Computed values

Formula; Symmetry; Case; Theory; Result
TaNb3N4; P-6m2; (0001) biaxial strain, ε = -0.75%; PBE; mean atomic volume 10.8 A^3/atom
germanium monotelluride; -; nanosheet; rev-vdW-DF2; m_h* (harmonic average over directions) 0.140 m_e